Formula  Space group  Method  Result
MgAu2Zn6  C2/m  SevenNet-0 (machine-learned potential)  shear modulus (Hill average) 9.96 GPa; Young's modulus (Hill average) 28.54 GPa; Poisson's ratio (Hill average) 0.433; longitudinal speed of sound in a polycrystal 3.073 km/s; transverse speed of sound in a polycrystal 1.055 km/s; elastic Debye temperature 139.7 K
Rb2CaHgF6  Fm-3m  PET-MAD-S 1.6 (machine-learned potential)  shear modulus (Hill average) 19.01 GPa; Young's modulus (Hill average) 51.22 GPa; elastic constant C11 96.16 GPa; elastic constant C12 35.65 GPa; elastic constant C44 13.80 GPa; Poisson's ratio (Hill average) 0.347
Zr5Ni2Ag  P-4m2  SevenNet-0 (machine-learned potential)  shear modulus (Hill average) 17.83 GPa; Young's modulus (Hill average) 50.04 GPa; elastic constant C11 126.9 GPa; elastic constant C12 57.18 GPa; elastic constant C13 62.34 GPa; elastic constant C33 165.8 GPa
Ag2PdAuSn2  P4/nmm  PET-OMat-S (machine-learned potential)  shear modulus (Hill average) 14.53 GPa; Young's modulus (Hill average) 41.14 GPa; elastic constant C11 99.73 GPa; elastic constant C12 79.75 GPa; elastic constant C13 66.31 GPa; elastic constant C33 105.7 GPa
Cu6In2SnSb  P-6m2  PET-OMat-S (machine-learned potential)  shear modulus (Hill average) 16.38 GPa; Young's modulus (Hill average) 46.02 GPa; elastic constant C11 109.8 GPa; elastic constant C12 92.18 GPa; elastic constant C13 45.65 GPa; elastic constant C33 138.2 GPa
LiFeN  Pmn2_1  SevenNet-0 (machine-learned potential)  shear modulus (Hill average) 30.21 GPa; Young's modulus (Hill average) 83.08 GPa; Poisson's ratio (Hill average) 0.375; longitudinal speed of sound in a polycrystal 5.738 km/s; transverse speed of sound in a polycrystal 2.565 km/s; elastic Debye temperature 410.3 K
Fe7RhNi2  P3m1  PET-OMat-S (machine-learned potential)  shear modulus (Hill average) 106.1 GPa; Young's modulus (Hill average) 245.2 GPa; elastic constant C11 279.2 GPa; elastic constant C12 55.86 GPa; elastic constant C13 25.58 GPa; elastic constant C33 296.2 GPa
C2N2Te4  P2_1/c  PET-MAD-S 1.6+D3(BJ) (machine-learned potential)  shear modulus (Hill average) 4.50 GPa; Young's modulus (Hill average) 11.74 GPa; Poisson's ratio (Hill average) 0.304
TlInO2  Ima2  MACE-MPA-0 (machine-learned potential)  shear modulus (Hill average) 17.69 GPa; Young's modulus (Hill average) 45.80 GPa; Poisson's ratio (Hill average) 0.295; longitudinal speed of sound in a polycrystal 2.873 km/s; transverse speed of sound in a polycrystal 1.550 km/s; elastic Debye temperature 190.4 K
MgGeTeO6  P312  r²SCAN  shear modulus (Hill average) 80.99 GPa; Young's modulus (Hill average) 203.8 GPa; elastic constant C11 336.8 GPa; elastic constant C12 134.9 GPa; elastic constant C13 60.51 GPa
Fe4CuPd2Ni  P4/mmm  EAM (force field)  shear modulus (Hill average) 43.89 GPa; Young's modulus (Hill average) 119.4 GPa; elastic constant C11 224.3 GPa; elastic constant C12 70.56 GPa; elastic constant C13 129.7 GPa; elastic constant C33 173.4 GPa
LaSc6InN8  C2/m  PET-OMat-S+D3(BJ) (machine-learned potential)  shear modulus (Hill average) 114.1 GPa; Young's modulus (Hill average) 282.2 GPa; Poisson's ratio (Hill average) 0.237; longitudinal speed of sound in a polycrystal 7.876 km/s; transverse speed of sound in a polycrystal 4.624 km/s; elastic Debye temperature 660.0 K
Co3PdNi2  P3m1  EAM (force field)  shear modulus (Hill average) 63.78 GPa; Young's modulus (Hill average) 170.6 GPa; elastic constant C11 277.2 GPa; elastic constant C12 129.4 GPa; elastic constant C13 112.2 GPa; elastic constant C33 308.5 GPa
V6RhPd  Pm-3  MACE-MPA-0 (machine-learned potential)  shear modulus (Hill average) 71.84 GPa; Young's modulus (Hill average) 190.2 GPa; elastic constant C11 288.4 GPa; elastic constant C12 125.7 GPa; elastic constant C44 66.11 GPa; Poisson's ratio (Hill average) 0.324
Rb2PdF3Cl  Amm2  GGA-PBEsol  shear modulus (Hill average) 10.31 GPa; Young's modulus (Hill average) 26.21 GPa; Poisson's ratio (Hill average) 0.271; longitudinal speed of sound in a polycrystal 2.883 km/s; transverse speed of sound in a polycrystal 1.615 km/s
HgF2  Pnma  GGA-PBEsol  shear modulus (Hill average) 16.89 GPa; Young's modulus (Hill average) 46.91 GPa; Poisson's ratio (Hill average) 0.389; longitudinal speed of sound in a polycrystal 3.027 km/s; transverse speed of sound in a polycrystal 1.291 km/s; elastic Debye temperature 184.6 K
Y6Ir4AgAu  I4/mmm  MACE-MPA-0 (machine-learned potential)  shear modulus (Hill average) 33.59 GPa; Young's modulus (Hill average) 90.74 GPa; elastic constant C11 153.2 GPa; elastic constant C12 73.17 GPa; elastic constant C13 81.87 GPa; elastic constant C33 133.0 GPa
TaSn2  P6222  PET-OMAD-S (machine-learned potential)  shear modulus (Hill average) 71.16 GPa; Young's modulus (Hill average) 180.2 GPa; energy relative to the Fddd structure 106.3 meV/atom; Poisson's ratio (Hill average) 0.266; longitudinal speed of sound in a polycrystal 4.404 km/s; transverse speed of sound in a polycrystal 2.487 km/s
FeCo2Ni  P4/mmm  MACE-MPA-0 (machine-learned potential)  shear modulus (Hill average) 78.94 GPa; Young's modulus (Hill average) 205.8 GPa; elastic constant C11 241.1 GPa; elastic constant C12 154.1 GPa; elastic constant C13 143.7 GPa; elastic constant C33 211.6 GPa
CaInCl3  R3m  GGA-PBEsol  shear modulus (Hill average) 9.65 GPa; Young's modulus (Hill average) 25.23 GPa; elastic constant C11 36.29 GPa; elastic constant C12 15.37 GPa; elastic constant C13 16.72 GPa
In4GaBN6  P3  GFN1-xTB (tight binding)  shear modulus (Hill average) 42.87 GPa; Young's modulus (Hill average) 112.6 GPa; elastic constant C11 159.2 GPa; elastic constant C12 74.08 GPa; elastic constant C13 62.60 GPa; elastic constant C33 185.4 GPa
Sn2Si2CGe3  Cmm2  PET-OMAD-S (machine-learned potential)  shear modulus (Hill average) 37.11 GPa; Young's modulus (Hill average) 95.82 GPa; Poisson's ratio (Hill average) 0.291; Vickers hardness (empirical estimate) 5.603 GPa; longitudinal speed of sound in a polycrystal 4.949 km/s; transverse speed of sound in a polycrystal 2.687 km/s
SrEu4Mg  P4/mmm  GGA-PBEsol  shear modulus (Hill average) 11.94 GPa; Young's modulus (Hill average) 29.10 GPa; elastic constant C11 31.64 GPa; elastic constant C12 5.93 GPa; elastic constant C13 14.25 GPa; elastic constant C33 23.11 GPa
V2PdCu  P4/mmm  PET-OMat-S (machine-learned potential)  shear modulus (Hill average) 69.31 GPa; Young's modulus (Hill average) 184.1 GPa; elastic constant C11 227.4 GPa; elastic constant C12 183.7 GPa; elastic constant C13 132.5 GPa; elastic constant C33 256.9 GPa